DFT results

Within r²SCAN+rVV10, MgF2 (101)/BeAl2O4 (100) is found to have an interface separation energy of 1.63 J/m^2, a shortest interatomic distance across the interface of 1.75 Å and a dipole-induced potential shift at the interface of 0.654 eV.
the Lu–InAlAs2 (001) interface was studied in r²SCAN with HSE06 band edges (remark: this method failed a lab check: a barrier's change between two contacts on one III–V crystal; this method failed a lab check: a barrier's change between two nitrides or other such compounds on Si or Ge), where its Schottky barrier height for electrons equals -0.0125 eV and its Schottky barrier height for holes equals 1.37 eV.
Within r²SCAN+rVV10, CoPt (001)/MgO (100) (remark: this method failed a lab check: work of separation) is found to have an interface separation energy of 0.978 J/m^2.
Within r²SCAN+rVV10, hexagonal GaN (10-10)/SrMg2N2 (0001) is found to have an interface separation energy of 1.59 J/m^2, a shortest interatomic distance across the interface of 1.97 Å and a dipole-induced potential shift at the interface of 1.76 eV.
hexagonal LiCuS in #194 was studied in r²SCAN, where its misfit strain for the best symmetry-preserving match to Si(111) equals 0.1 %, its MCIA on the silicon (111) substrate for mismatch up to 2% equals 13 Å², its epitaxial strain on Si(111) (best simple symmetry-preserving lattice match) equals 0.1 % and its ε_misfit on Si(111) (best simple lattice match) equals 0.1 %.
Within r²SCAN+rVV10 with HSE06 band edges, MgBr2 (0001) on top of K2HgO2 (110), coincidence cell 2 is found to have a VBM of MgBr2 relative to K2HgO2 of -2.83 eV and a CBM of MgBr2 relative to K2HgO2 of -0.659 eV.
orthorhombic MgIn2SnN4 in #31 was studied in HSE06, where its calculated Eg^dir equals 1.51 eV and its calculated Eg (with SOC) equals 1.51 eV.
Within r²SCAN+rVV10 with HSE06 band edges, ZnTe (100) on top of AuI (001) is found to have a VBM of ZnTe relative to AuI of 0.766 eV and a CBM of ZnTe relative to AuI of 0.698 eV.